DFT results

1. Ca5PdPt4 in P4/mmm: r²SCAN density of states at the Fermi level with spin-orbit coupling 0.21 per eV per atom